amorphous InGaZnO$_4$, Zn atom (bonded to 4 O at 1.91 to 2.14 Å), undefected host, quenched structure no. 1 by r2SCAN with semicore states (remark: such values missed their lab check; a learned potential made the glass) => C_Q(⁶⁷Zn) 25.3 MHz
a-InGaZnO (In:Ga:Zn = 5:1:6), Zn atom (bonded to 4 O; 3.71 Å from the defect) at an O vacancy (charge +2; the missing O was bonded to 2 In and 1 Ga; nearest metals In at 2.2 Å, Ga at 2.5 Å, Zn at 3.2 Å, Zn at 3.3 Å and In at 3.3 Å) by r2SCAN (remark: such values missed their lab check; a learned potential made the glass; includes a lasting rearrangement of the glass) => C_Q(⁶⁷Zn) 22.0 MHz, asymmetry parameter of the nuclear quadrupole interaction 0.05